{"compound": "orthorhombic ordered Ga0.5Al0.5Sb(100) slab", "space_group": "Pmn21", "system": "13.0 Å thick layer", "method": "rev-vdW-DF2", "remark": "doubtful: it includes the strain energy of another functional's geometry", "surface formation energy [J/m²]": 0.58}
{"compound": "orthorhombic TaNb11(001) slab", "space_group": "Immm", "system": "9.8 Å thick layer", "method": "MACE-MPA-0 (machine-learned potential)", "surface formation energy [J/m²]": 2.22}
{"compound": "hexagonal ordered Ba0.5Ca0.5As(11-20) slab", "space_group": "P-6m2", "system": "7.1 Å thick layer", "method": "DFT-HSE06", "remark": "doubtful: it includes the strain energy of another functional's geometry", "surface formation energy [J/m²]": 0.80}
{"compound": "monoclinic AuAsTe(100) slab", "space_group": "C2/m", "system": "5.9 Å thick layer", "method": "MS0", "remark": "doubtful: it includes the strain energy of another functional's geometry", "surface formation energy [J/m²]": 0.24}
{"compound": "orthorhombic SrCaInN(001) slab", "space_group": "Cmcm", "system": "4.9 Å thick layer", "method": "DFT-HSE06", "remark": "doubtful: it includes the strain energy of another functional's geometry", "surface formation energy [J/m²]": 0.57}
{"compound": "tetragonal ordered Mg0.25Zn0.75O(100) slab", "space_group": "I4/mmm", "system": "4.3 Å thick layer", "method": "PBEsol+D3(BJ)", "remark": "doubtful: it includes the strain energy of another functional's geometry", "surface formation energy [J/m²]": 1.49}
{"compound": "Ti2Pt", "space_group": "I4/mmm", "system": "(100) surface, 7.8 Å film", "method": "rev-vdW-DF2", "remark": "doubtful: it includes the strain energy of another functional's geometry", "surface formation energy [J/m²]": 2.54}
{"compound": "orthorhombic CoPt2(001) slab", "space_group": "Cmcm", "system": "5.7 Å thick layer", "method": "optPBE-vdW", "remark": "doubtful: it includes the strain energy of another functional's geometry", "surface formation energy [J/m²]": 2.15}
{"compound": "trigonal RhPd(11-20) slab", "space_group": "P3m1", "system": "6.8 Å thick layer", "method": "rev-vdW-DF2", "remark": "doubtful: it includes the strain energy of another functional's geometry", "surface formation energy [J/m²]": 2.30}
{"compound": "orthorhombic La2NiGaSi2(010) slab", "space_group": "Imm2", "system": "4.2 Å thick layer", "method": "DFT-HSE06", "remark": "doubtful: it includes the strain energy of another functional's geometry", "surface formation energy [J/m²]": 1.35}
{"compound": "Mg2Sc2Co", "space_group": "I4/mmm", "system": "(001) surface, 10.0 Å film", "method": "DFT-PBEsol", "surface formation energy [J/m²]": 0.81}
{"compound": "monoclinic LiFeSn2O6(001) slab", "space_group": "C2/c", "system": "5.5 Å thick layer", "method": "r²SCAN+rVV10", "remark": "not the ground state; doubtful: it includes the strain energy of another functional's geometry", "surface formation energy [J/m²]": 1.30}
{"compound": "rhombohedral UPt(11-20) slab", "space_group": "R-3m", "system": "5.7 Å thick layer", "method": "PBEsol+SOC", "surface formation energy [J/m²]": 1.81}
{"compound": "orthorhombic Hf3Pt2PdZnIn2(010) slab", "space_group": "Amm2", "system": "6.4 Å thick layer", "method": "SevenNet-l3i5 (machine-learned potential)", "surface formation energy [J/m²]": 1.09}
{"compound": "Sc3Sb2S", "space_group": "P-3m1", "system": "(11-20) surface, 7.8 Å film", "method": "DFT-PBEsol", "surface formation energy [J/m²]": 1.05}
{"compound": "trigonal Ni3Au2CuSn6(10-10) slab", "space_group": "P-3m1", "system": "7.0 Å thick layer", "method": "DFT-HSE06", "remark": "doubtful: it includes the strain energy of another functional's geometry", "surface formation energy [J/m²]": 0.99}